Calculated properties

monoclinic ZnScAlSnN₄ (space group Pm, #6) was studied in LAK, where its cell volume per atom equals 13 A^3/atom.

monoclinic Ga₂V₂O₇ (space group C2/m, #12) was studied in r2SCAN+rVV10, where its cell volume per atom equals 11 A^3/atom.

cubic ordered Mg₀.₂₅Cd₀.₇₅Te (space group P4̄3m, #215) was studied in MACE-MPA-0+D3(BJ) (machine-learned potential), where its cell volume per atom equals 35 A^3/atom.

rhombohedral Ag₂TcBr₆ (space group R3̄, #148) was studied in rVV10, where its cell volume per atom equals 27 A^3/atom.